{"compound": "Nb2CSi", "space_group": "Imm2, orthorhombic", "method": "hybrid DFT (HSE06)", "remark": "doubtful: the cells may differ in a second way, such as a distortion that only some of them made, so their differences needn't come from the stated change", "mean density of states in a window of roughly ±0.2 eV centred on E_F [states/eV per atom]": 0.136}
{"compound": "CsCl-type CoSi", "space_group": "Pm-3m", "system": "-0.75% biaxial strain in the (001) plane", "method": "DFT (r2SCAN)", "remark": "doubtful: the average over energy may be far from the value at the Fermi level itself, and can even change the other way", "mean density of states in a window of roughly ±0.2 eV centred on E_F [states/eV per atom]": 0.489, "average electron speed at the Fermi level [10⁵ m/s]": 2.660, "spin polarization near E_F [%]": -64.97}